Mg3Hf2TiPd6 (#65) / optB86b-vdW / electronic density of states near the Fermi level (within about 0.4 eV): 0.751 states/eV per atom
Y8GaSe4S3 (#166), Br substituting for Se (site 2 of 2), sublattice concentration 1/8 / HSE06 / electronic density of states near the Fermi level (within about 0.4 eV): 0.297 states/eV per atom
Nb2WMo6 (#12) / MACE-MPA-0 (machine-learned potential) / ΔH_f: -0.07 eV atom⁻¹
MgZrPdCu (#216), (110) slab, d_slab = 6.8 Å / mBEEF / calculated band gap E_g: 0.00 eV
Ag7Cu (I4/mmm), neutral Cu vacancy, 32-atom cell, Ag-rich / HSE06 (remark: doubtful: it includes the strain energy of another functional's geometry) / formation energy E_f: 0.85 eV
Hf2ZrTiSe8 (#12), nanosheet, 2-layer stack / HSE06+D3 / cleaving energy: 0.27 J/m^2
Ca5MnP4 (Cm), (010) surface, 6.1 Å film / PBEsol (remark: not the ground state) / VBM depth below vacuum: 3.28 eV
ordered GeS0.5Te0.5 (#26), nanosheet, 4-layer stack / optB88-vdW (remark: doubtful) / VBM depth below vacuum: 4.11 eV
CoPdGe2Si2 (#160) / HSE06 / electronic density of states near the Fermi level (within about 0.2 eV): 0.174 states/eV per atom
Nb4Ru5Zn (P4/mmm), neutral Zn vacancy, 40-atom cell, from the pure elements / BEEF-vdW (remark: doubtful: it includes the strain energy of another functional's geometry) / formation energy E_f: 1.70 eV
Ca3STe2 (#194) / sX-LDA / calculated lowest direct bandgap: 2.819 eV
ordered Cs0.6Rb0.4I (#12), (100) slab, d_slab = 22.9 Å / PBEsol / E_vac − E_CBM: 1.83 eV
MoRu5 (P-6m2), Ni substituting for Ru (site 4 of 6), 10% Ni / r2SCAN / electronic density of states near the Fermi level (within about 0.4 eV): 0.931 states/eV per atom
Sr6GeN2 (#12), (010) slab, d_slab = 10.5 Å / r2SCAN+D3(BJ) / surface energy: 0.54 J/m^2
beryllia (#216), (110) slab, d_slab = 5.4 Å / HISS / E_vac − E_CBM: 1.02 eV; vs experiment: BeO (P63mc): electron affinity = 1.5 eV
Ge8Si5C3 (Cm), neutral C vacancy (site 1 of 3), 48-atom cell, from the pure elements / PBEsol / formation energy E_f: -0.84 eV